Computed values

Formula; Case; Functional; Remark; Shear domain wall energy γDW from the Frenkel-Kontorova model [eV/nm]; Tensile domain wall energy (Frenkel-Kontorova model) [eV/nm]; Tensile soliton width (Frenkel-Kontorova model) [nm]
P-stacked bilayer of GaSe-type GaTe on the sliding path AbbA/BccB → AbbA/CaaC; site order: bottom to top, uppercase = anion; DFT-LDA; not checked against measurements; 0.786; 1.265; 5.87